formula  case  functional  remark  result
V_O defect in the vicinity of the polar-face 4H-SiC/nitrided SiO₂ interface  C-face 4H-SiC(0001̄) with nitrided SiO₂, site bonded to 2 Si in the amorphous SiO₂, 5.4 Å from interface 2  HSE06  one site in one model; the carrier is trapped on other atoms nearby; its rebonding leaves an atom further out short of a bond; this method missed its lab check  isotropic C1̄3 hyperfine coupling of the atom with the most spin at charge state +1 110.5 MHz
hydroxyl-terminated α-Al₂O₃(0001) (15.3 μ-OH/nm²)  band of the antisymmetric deformation of CH3 bonded to C (mixed with the scissor of CH2 bonded to C and Ru; C-C stretch of C bonded to three C and Ru; 6 modes per cell) at the reacting site after the step Ru(dmbd)(CO)3 → Ru(dmbd)(CO)2* + CO (dmbd = 2,3-dimethylbutadiene), lateral cell size 1.4 nm²  PBEsol  not checked against measurements; the product may have lower forms  integrated IR absorption intensity per cell, polarised along the surface normal 13 km/mol
Si2Cl6 adsorbed on Ni/Si-terminated NiSi(111) precovered with 1.9 acac per nm²  1.54 nm² cell, acac: acetylacetonate  optB88-vdW//rev-vdW-DF2  the same calculation in rev-vdW-DF2 missed its lab check on clean surfaces  binding energy to the surface (negative if bound) -0.87 eV
non-crystalline Ga-Zn oxide of metal composition Ga:Zn = 1:2  O atom (bonded to 2 Ga and 1 Zn; 3.25 Å from the defect) at interstitial H (charge -1; as a hydroxyl; nearest metals Zn at 2.5 Å, Ga at 2.5 Å, Zn at 2.6 Å, Ga at 2.7 Å and Zn at 2.8 Å)  r2SCAN  such values missed their lab check; a learned potential made the glass; it may ionize in a larger cell; metals trap two of the electrons, and in HSE06 such forms are almost never as stable as charge +1  ¹⁷O quadrupole coupling C_Q (eQV_zz/h) 4.22 MHz; electric field gradient asymmetry parameter 0.52